C on O's site next to a vacancy of O in monoclinic HfO2 (space group P21/c) (on the O site with 4 Hf neighbours at a mean 2.20 Å and the O site with 3 Hf neighbours at a mean 2.08 Å, net spin 1 μB at charge -1 and 0 μB at charge -2, in a metastable form at charge -2) was studied in HISS (remark: such values missed their lab check), where its relaxation energy in charge state -1, from the equilibrium geometry of charge state -2 equals 1.05 eV, its Huang–Rhys factor on the q = -1 potential energy surface, starting from the q = -2 structure equals 35, its accepting-mode phonon energy ħΩ for charge state -1, along the -1/-2 configuration coordinate equals 24 meV, its relaxation energy in charge state -2, from the equilibrium geometry of charge state -1 equals 0.97 eV, its Huang–Rhys factor on the q = -2 potential energy surface, starting from the q = -1 structure equals 33 and its accepting-mode phonon energy ħΩ for charge state -2, along the -1/-2 configuration coordinate equals 23 meV. Within r²SCAN, a N_O center in monoclinic zirconia (space group #14) (3-fold Zr-coordinated O site, mean distance 2.09 Å, total magnetic moment 1 μB for q = +2 and 0 μB for q = +1, metastable configuration for q = +1) (remark: it has rearranged away from the named sites; one charge is never the lowest (negative U); such values missed their lab check) is found to have a relaxation energy in charge state +2, from the equilibrium geometry of charge state +1 of 1.53 eV, a Huang–Rhys factor on the q = +2 potential energy surface, starting from the q = +1 structure of 53, an accepting-mode phonon energy ħΩ for charge state +2, along the +2/+1 configuration coordinate of 25 meV, a relaxation energy in charge state +1, from the equilibrium geometry of charge state +2 of 1.24 eV, a Huang–Rhys factor on the q = +1 potential energy surface, starting from the q = +2 structure of 36 and an accepting-mode phonon energy ħΩ for charge state +1, along the +2/+1 configuration coordinate of 30 meV. Within DD-r²SCAN, a Mn_Mg center in MgO (magnesium oxide) (space group #225) (net magnetization 4 μB (q = +1), 5 μB (q = 0)) (remark: such values missed their lab check) is found to have a relaxation energy in charge state +1, from the equilibrium geometry of charge state 0 of 1.71 eV, a Huang–Rhys factor on the q = +1 potential energy surface, starting from the q = 0 structure of 24, an accepting-mode phonon energy ħΩ for charge state +1, along the +1/0 configuration coordinate of 67 meV, a relaxation energy in charge state 0, from the equilibrium geometry of charge state +1 of 1.94 eV, a Huang–Rhys factor on the q = 0 potential energy surface, starting from the q = +1 structure of 28 and an accepting-mode phonon energy ħΩ for charge state 0, along the +1/0 configuration coordinate of 66 meV. Within HISS, Cl on C's site next to a vacancy of Si in 4H-SiC (space group P63mc) (on the hexagonal site of C and the quasi-cubic site of Si, net spin 2 μB at charge +1 and 1 μB at charge 0) (remark: the spin is unsure; such values missed their lab check) is found to have a relaxation energy in charge state +1, from the equilibrium geometry of charge state 0 of 0.42 eV, a Huang–Rhys factor on the q = +1 potential energy surface, starting from the q = 0 structure of 6.0, an accepting-mode phonon energy ħΩ for charge state +1, along the +1/0 configuration coordinate of 63 meV, a relaxation energy in charge state 0, from the equilibrium geometry of charge state +1 of 0.44 eV, a Huang–Rhys factor on the q = 0 potential energy surface, starting from the q = +1 structure of 6.1 and an accepting-mode phonon energy ħΩ for charge state 0, along the +1/0 configuration coordinate of 66 meV.